Calculated properties

We ran transition-state theory on optB88-vdW//r²SCAN+rVV10 (no better than guessing on published processes) on the initial uptake of tetrakis(dimethylamido)molybdenum after the inhibitor aniline (100 Pa; a layer with a one-molecule gap in each cell wherever it stays) on bare Mo(110) surface versus an amorphous Si3N4 surface with 4.3 NH2 per nm² and 4.3 NH per nm² (precursor supplied at 10 Pa) (remark: r2SCAN+rVV10 missed its lab check on sticking probabilities; first steps on ideal surfaces, not a film's selectivity; one patch of a glass that a learned potential made; the reference surface relaxed to a lower form; the slab has a lower form; this approach missed its lab check on selectivity; uptake on Mo(110) may be too high) and found that its log10 of the uptake rate ratio of Mo(110) to Si3N4 at 150 °C is 3.3, its log10 of the uptake rate ratio of Mo(110) to Si3N4 at 250 °C is 2.4 and its log10 of the uptake rate ratio of Mo(110) to Si3N4 at 350 °C is 1.6.